Simulation summary

* HN(CH3)2 adsorbed on Cu(111): rev-vdW-DF2 change in zero-point vibrational energy (ZPVE) upon adsorption 0.06 eV, total net Bader charge summed over the adsorbate atoms 0.08 e, ΔΦ_ads at an area of 0.9 nm² per adsorbate -1.09 eV, largest harmonic frequency of the adsorbed species 3329 cm^-1
* NO adsorbed on Si-terminated C49-TiSi2(021) (axes a < c < b): rev-vdW-DF2 (remark: the surface itself rearranges) change in zero-point vibrational energy (ZPVE) upon adsorption 0.05 eV, total net Bader charge summed over the adsorbate atoms -2.10 e, ΔΦ_ads at an area of 1.36 nm² per adsorbate -0.09 eV, largest harmonic frequency of the adsorbed species 648 cm^-1